First-principles data

- the reaction SiH2Cl2* → SiHCl2* + H* on Si-terminated Mo3Si(110) precovered with 7.4 Br per nm², 1.35 nm² cell: harmonic transition-state theory on RPBE//rev-vdW-DF2 (remark: the saddle has no imaginary mode on a rigid slab; the layer rearranges into a higher form than its reference, and a lower one may exist) log10 of the reaction probability per collision from the gas (300 °C, if the layer doesn't block it) -25.3
- aqueous-phase [Sn(C$_2$H$_4$NO$_2$)$_2$(OH)$_2$], distorted octahedral, singlet, ligand bound by 2 amine N and 2 carboxyl O; ligand, in any protonation state: glycinate: ωB97M-V/SMD//B3LYP-D4 with no outer waters intrinsic atomic orbital charge on Sn 1.91 e, mean intrinsic atomic orbital charge per glycinate ligand -0.40 e, mean intrinsic atomic orbital charge per hydroxide ligand -0.56 e, intrinsic atomic orbital charge on the most positive H 0.395 e
- a regular Hf-O bond near the interface of orthorhombic Hf0.5Zr0.5O2(100) on amorphous Al2O3, 0.0 Å into the amorphous Al2O3 from interface 1, total charge 0, reaction: among the atoms of Hf-O + H2O, a step that breaks Al-O, Al-O, Al-O and O-H and forms Zr-O, Hf-O, Al-O, Al-O, Al-O and O-H: r2SCAN+rVV10 (remark: one path at one site in one model; a more direct path may be much lower; not checked against measurements) forward barrier 1.17 eV, reverse barrier 1.08 eV
- an intermediate of the gas-phase ligand exchange NbH3Cp2 + AlH3 → NbH4Cp + AlH2Cp, singlet, with both the old and the new bonds: ωB97X-D3(BJ) Nb-C distance (bond that the reaction breaks) 2.66 Å, Nb-C Mayer bond order (bond that the reaction breaks) 0.28, Al-H distance (bond that the reaction breaks) 1.74 Å, Al-H Mayer bond order (bond that the reaction breaks) 0.52, Nb-H distance (bond that the reaction forms) 1.88 Å, Nb-H Mayer bond order (bond that the reaction forms) 0.45
- α-cristobalite SiO$_2$(101) with a single-silanol density of 4.9 nm⁻², reaction O-Zr(C5H5)(NMe2)2* + H2 → O-ZrH(C5H5)(NMe2)* + HNMe2 (co-reactant's ligand exchange; following O-H* + ZrCp(NMe2)3 → O-Zr(C5H5)(NMe2)2* + HNMe2; the grafted Zr is bonded to one O of the surface), simulation cell of area 1.63 nm²: HSE06-D3(BJ)//r2SCAN+rVV10 (remark: not checked against measurements; other bonds change too) reaction energy (from the separated reactants to the separated products) -0.43 eV, reaction energy (from the separated reactants to the adsorbed products, before desorption) -0.13 eV
- wurtzite aluminium nitride (space group P6$_3$mc), $\mathrm{Ti_{Al}}$–$\mathrm{Zn_{Al}}$ complex, charge +1, spin 1/2, about Cs symmetry, nucleus: N with 3 Al at 1.85 to 1.88 Å and 1 Zn at 1.95 Å, 3.29 Å from the atom with the most spin, mean of 2 alike: PBEsol on HSE06 geometries isotropic ¹⁴N hyperfine coupling a 1.90 MHz, axial ¹⁴N hyperfine coupling b (A∥ = a + 2b) 3.84 MHz, quadrupole coupling eQVzz/h of ¹⁴N 1.16 MHz, net spin on the atom (in its Voronoi cell) 0.076 electrons
- an O vacancy with added F near the interface of SiO2 on Si0.75Ge0.25(001) strained to Si, 5.6 Å into the amorphous SiO2 from interface 1: TASK (remark: one site in one model; shallow levels aren't counted) stable charge with the Fermi level at the VBM of Si0.75Ge0.25 1 e, stable charge with the Fermi level at the CBM of Si0.75Ge0.25 -1 e
- monoclinic HfO2 (space group P21/c), Nb on Hf's site next to interstitial H, in its lowest form at each charge: DD-r2SCAN (remark: the supercell may bias an open shell's anisotropy; not checked against measurements) lowest principal value of the elastic dipole (positive if it expands the crystal) (charge -1, Fermi level at the valence band top) -2.3 eV, middle principal value of the elastic dipole (positive if it expands the crystal) (charge -1, Fermi level at the valence band top) 3.0 eV, highest principal value of the elastic dipole (positive if it expands the crystal) (charge -1, Fermi level at the valence band top) 7.2 eV
- c-elemental silicon, $\mathrm{Al_{Si}}$–$\mathrm{Al_{Si}}$ complex, total magnetic moment 1 μB for q = -1 and 0 μB for q = -2: HSE06 (remark: the pair isn't bound at some charges; such values missed their lab check) relaxation energy (charge -1, from the geometry of charge -2) 0.18 eV, Huang Rhys factor (charge -1, from the geometry of charge -2) 6.4, effective phonon energy (charge -1, along the -1/-2 configuration coordinate) 28 meV, relaxation energy (charge -2, from the geometry of charge -1) 0.20 eV, Huang Rhys factor (charge -2, from the geometry of charge -1) 6.0, effective phonon energy (charge -2, along the -1/-2 configuration coordinate) 32 meV
- NH$_2$/NH-terminated amorphous Si$_3$N$_4$ (4.3 NH$_2$/nm², 4.3 NH/nm²), band of the rock of CH3 bonded to N (the 4th highest in wavenumber of 4 such; 5 modes per cell) at the reacting site after the step N-H* + Hf(NMe2)4 → N-Hf(NMe2)3* + HNMe2, simulation cell of 1.2 nm²: r2SCAN+rVV10 (remark: one small patch, and a learned potential made the glass; the product may have lower forms) share of the named motion in the band 79 %
- the second transition state in the aqueous cleavage of the Hf-O bond of Hf(OH)3-OTi(OH)3 (a cluster model of doped or mixed HfO2) by F⁻, 3 further explicit waters, etchant at 1 mol/L, a path on which the metal first binds the new group; at this point: Hf-O breaks: B3LYP-D4/C-PCM Hf-O distance (bond to the leaving group) 2.897 Å, magnitude of the imaginary frequency 89 cm-1
- CH$_2$CH$_2$OH on Mo(110) in the presence of preadsorbed Cp (2.3 × 10¹⁴ cm⁻²), A = 1.75 nm²: rev-vdW-DF2 net Bader charge on the adsorbate -0.56 e, work function change on adsorption -0.02 eV, highest harmonic wavenumber of the adsorbate 3260 cm-1